DFT results

When CsBa₂Sr₂Ca₂H₅S₄ [I4/mmm, #139] is calculated with r2SCAN+U ΔSCF, scaled to measurement, the estimated position of the lowest-energy 4f–5d absorption of trivalent cerium is 2.14 eV. When (NH₄)₂Cd(NH₃)₂(C₂O₄)Cl₂ [P1̄, #2] is calculated with HSE06, the theoretical minimum vertical gap between the valence and conduction bands is 5.23 eV and the theoretical E_gap with SO coupling is 5.02 eV. When Li₂FeO₄ [Fd3̄m, #227] is calculated with r2SCAN+rVV10, the calculated density is 3.38 g cm⁻³, the energy relative to competing phases is 131 meV atom⁻¹ and the cohesive energy is 4.35 eV/atom. When CaAg2MgF6 [P21/c] is calculated with r2SCAN+rVV10, the bulk modulus B is 86 GPa. When TaTeSe(0001) [P3̄m1, #164] is calculated with PBEsol, the E_surf is 0.04 J/m^2. When silver tantalate (AgTaO₃) [R3̄c, #167] is calculated with HSE06, the theoretical minimum vertical gap between the valence and conduction bands is 3.62 eV, the theoretical E_gap with SO coupling is 3.48 eV, the calculated density is 9.20 g cm⁻³ and the energy relative to competing phases is 8 meV atom⁻¹. When AgTaO3 (perovskite type) is measured, the density is 9.244 g/cm³ (X-ray cell volume). When K2Sn2O3 [C2/m] is calculated with r2SCAN+rVV10, the ΔE_f is -1.63 eV/atom. When Ca2ZrO3 [P63/mmc] is calculated with r2SCAN, the G-modulus is 105 GPa and the Young modulus is 257 GPa. When Cs₂Pb₂O₃ [Cmcm, #63] is calculated with HSE06, the theoretical VBM–CBM gap is 2.55 eV. We ran r2SCAN+rVV10 on MgHg₄S₅ [I4̄m2, #119] and found that its calculated density is 6.57 g cm⁻³, its energy relative to competing phases is 50 meV atom⁻¹ and its cohesive energy is 2.50 eV/atom. When CsHf6Zr3N12 [P31m] is calculated with r2SCAN, the net magnetization is 0.00 μB/atom. When Mg₁₁V₁₀O₂₁(113̄) [Cm, #8] is calculated with r2SCAN (remark: may be polar), the E_surf is 1.89 J/m^2. We ran PBEsol on Pd₅Au₄Sn(151) [Cmmm, #65] and found that its E_surf is 1.29 J/m^2. When Cs₂PdTe₂ [Pmmn, #59] is calculated with GLLB-SC, the electronic band gap (DFT, GLLB-SC) is 1.23 eV. We ran r2SCAN+rVV10 on RaIn2Te4 [Cccm] and found that its ΔE_f is -0.92 eV/atom. We ran r2SCAN on AgCuIn₂Se₄ [I4̄, #82] and found that its bulk modulus B is 56 GPa. We ran r2SCAN on BaCu₂P₄(133) [Fddd, #70] and found that its E_vac − E_F is 3.87 eV. We ran r2SCAN+rVV10 on Rh₅CuIn₆(001) [Pmmn, #59] and found that its E_surf is 1.23 J/m^2. We ran the study of a defect (r2SCAN, against HSE06's band edges) on a Ne interstitial in Hf₃SiO₈ [P4̄3m, #215] and found that its defect formation enthalpy at mid-gap E_F under the growth conditions most favourable to the defect is 3.09 eV and its interstitial formation energy at mid-gap (elemental reference) is 3.09 eV. We ran r2SCAN on dicobalt phosphide (Co₂P) [P4/nmm, #129] and found that its ΔE_f is -0.36 eV/atom. Experiment gives Co2P (Pnma) a formation enthalpy of -45 kcal/mol (298 K). We ran r2SCAN on TaW2MoTcO15 [P-1] and found that its average surface energy of the equilibrium crystal shape is 0.30 J/m^2, its fractional area of the dominant set of symmetry-equivalent faces on the Wulff polyhedron is 68 %, its flatness of the equilibrium crystal shape is 3.69, its elongation of the Wulff polyhedron is 1.15 and its formation energy at a particle size of 5 nm is -2.124 eV/atom. When Sr₄Mg₂RuO₄ [I4/mmm, #139] is calculated with r2SCAN+rVV10, the ΔE_f is -2.14 eV/atom. We ran r2SCAN on Li₂La₈Si₆O₂₄(O₂) [P3, #143] and found that its net magnetization is 0.00 μB/atom. We ran G0W0 with spin-orbit coupling on Cs4Cd6S9 [P1] and found that its theoretical VBM–CBM gap is 3.36 eV.